{"compound": "rhombohedral RbEuS2 (rubidium europium sulfide)", "space_group": "R-3m", "method": "PBE", "max. atomic moment [μB]": 6.34, "μ_0M [T]": 0.60, "magnitude of the spin polarisation of the Fermi-level density of states [%]": 100, "magnetic energy difference ΔE = E_other − E_FM (lowest-energy other order) [meV per magnetic atom]": 1}
{"compound": "monoclinic Ba2CoFeO6 (barium cobalt iron oxide)", "space_group": "C2/m", "method": "r²SCAN+U", "max. atomic moment [μB]": 3.90, "μ_0M [T]": 0.43}
{"compound": "rhombohedral ScNbO3 (scandium niobium oxide)", "space_group": "R32", "method": "r2SCAN", "max. atomic moment [μB]": 0.53, "μ_0M [T]": 0.00, "magnitude of the spin polarisation of the Fermi-level density of states [%]": 0.0}
{"compound": "monoclinic MnFe2O4 (manganese iron oxide)", "space_group": "Cm", "method": "r²SCAN+U", "max. atomic moment [μB]": 3.98, "μ_0M [T]": 0.15, "magnetic energy difference ΔE = E_other − E_FM (lowest-energy other order) [meV per magnetic atom]": -118, "experimental value": "MnFe2O4 (spinel, Fd-3m): ordered moment = 4.6 μB (powder, for Mn, 4.2 K, mean over tetrahedral A site, about 81% Mn, rest Fe, neutron diffraction), saturation magnetisation = 0.48 T (293 K)"}
{"compound": "monoclinic KNaMn2O4 (potassium sodium manganese oxide)", "space_group": "C2/m", "method": "r²SCAN+rVV10", "max. atomic moment [μB]": 3.22, "μ_0M [T]": 0.00, "magnetic energy difference ΔE = E_other − E_FM (lowest-energy other order) [meV per magnetic atom]": -71}
{"compound": "orthorhombic MnO3H2", "space_group": "Ama2", "method": "r²SCAN+U", "max. atomic moment [μB]": 2.54, "μ_0M [T]": 0.00, "magnetic energy difference ΔE = E_other − E_FM (lowest-energy other order) [meV per magnetic atom]": -22}
{"compound": "Na2NiS2", "space_group": "Ibam", "method": "r²SCAN+rVV10", "max. atomic moment [μB]": 1.25, "μ_0M [T]": 0.00, "magnetic energy difference ΔE = E_other − E_FM (lowest-energy other order) [meV per magnetic atom]": -52}
{"compound": "tetragonal MnNiP (manganese nickel phosphide)", "space_group": "P4/nmm", "method": "r²SCAN+rVV10", "max. atomic moment [μB]": 3.34, "μ_0M [T]": 0.00, "magnitude of the spin polarisation of the Fermi-level density of states [%]": 0.0, "magnetic energy difference ΔE = E_other − E_FM (lowest-energy other order) [meV per magnetic atom]": -191}
{"compound": "tetragonal MnFeVO4 (manganese iron vanadium oxide)", "space_group": "P4_122", "method": "r²SCAN+U", "max. atomic moment [μB]": 4.11, "μ_0M [T]": 0.30}
{"compound": "HgMn7O12", "space_group": "Im-3", "method": "r2SCAN", "max. atomic moment [μB]": 3.35, "μ_0M [T]": 1.57, "magnitude of the spin polarisation of the Fermi-level density of states [%]": 99, "magnetic energy difference ΔE = E_other − E_FM (lowest-energy other order) [meV per magnetic atom]": 44.3}
{"compound": "tetragonal K2CoI4 (potassium cobalt iodide)", "space_group": "I-42m", "method": "r2SCAN", "max. atomic moment [μB]": 2.48, "μ_0M [T]": 0.12, "magnetic energy difference ΔE = E_other − E_FM (lowest-energy other order) [meV per magnetic atom]": 1}
{"compound": "monoclinic CdMoBr6 (cadmium molybdenum bromide)", "space_group": "C2", "method": "r²SCAN+rVV10", "max. atomic moment [μB]": 1.51, "μ_0M [T]": 0.10, "magnetic energy difference ΔE = E_other − E_FM (lowest-energy other order) [meV per magnetic atom]": 5}